Computed values

When Ra2SrUO6 in I4/m, No. 87 is calculated with DFT-r2SCAN, the V/N is 18.0 Å³ per atom.